Hf2TiS4Se2 [C2/m] by rev-vdW-DF2 => ΔHf -1.52 eV/atom
RbK7H2Cl2Br4 [Cm] by LDA (remark: doubtful: it includes the strain energy of another functional's geometry) => ΔHf -1.70 eV/atom
rhombohedral Ag₃Cu₇ [R3̄m, no. 166] by r²SCAN+SOC (remark: doubtful: it includes the strain energy of another functional's geometry) => ΔHf 0.10 eV/atom
Ta3Pt [Pm-3n] by BEEF-vdW => ΔHf -0.37 eV/atom
tetragonal Ta₅VMo₄ [P4/mmm, no. 123] by PBEsol => ΔHf -0.15 eV/atom
Pd5Cu5B2 [F-43m] by MACE-MPA-0 (machine-learned potential) => ΔHf -0.16 eV/atom
tetragonal Au₂Sn [I4/mmm, no. 139] by PBEsol => ΔHf -0.12 eV/atom
tetragonal ruthenium monosulfide [P4/nmm, no. 129] by rVV10 => ΔHf -0.39 eV/atom